baddeleyite-type HfO₂, carbon in an interstitial position, spin magnetic moments of 0 and 1 μB in charge states +4 and +3, respectively, metastable in charge state +4; r²SCAN (remark: one charge is never the lowest (negative U); such energies were too low in their lab check); vertical PL energy, conduction band electron captured by the defect at q = +4 0.97 eV
alpha-quartz SiO₂, platinum dopant on a silicon site, overall spin moment 1 μB when the defect charge is +1, 2 μB when it is 0; r²SCAN (remark: the spin is unsure; a lower electronic state was found; such energies were too low in their lab check); vertical PL energy, conduction band electron captured by the defect at q = +1 4.54 eV; vertical optical transition energy for hole ionization at q = +1 2.06 eV
monoclinic Ga₂O₃, arsenic dopant on an oxygen site, O sublattice position coordinated by 4 Ga atoms, mean separation 2.01 Å, total spin magnetization 0 μB (charge state +3), 1 μB (charge state +2), metastable state of the +2 defect; DD-r²SCAN (remark: it has rearranged away from the named sites; one charge is never the lowest (negative U); the host also self-traps holes; such values missed their lab check); vertical emission energy for radiative hole capture at charge state +2 2.11 eV
wurtzite GaN (P63mc), interstitial Ru, net spin 1 μB at charge +1 and 0 μB at charge 0, in a metastable form at charge +1; DD-r²SCAN (remark: one charge is never the lowest (negative U); the spin is unsure; such values missed their lab check); vertical PL energy, conduction band electron captured by the defect at q = +1 0.54 eV; vertical photoionisation energy for electron release from charge state 0 1.59 eV; vertical emission energy for radiative hole capture at charge state 0 2.10 eV; vertical optical transition energy for hole ionization at q = +1 3.15 eV
diamond cubic Si (Fd-3m), Ge on Si's site next to interstitial H, net spin 0 μB at charge +1 and 1 μB at charge 0; DD-r²SCAN (remark: one charge is never the lowest (negative U); such values missed their lab check); vertical PL energy, conduction band electron captured by the defect at q = +1 0.21 eV; vertical photoionisation energy for electron release from charge state 0 0.30 eV; vertical emission energy for radiative hole capture at charge state 0 0.85 eV; vertical optical transition energy for hole ionization at q = +1 0.93 eV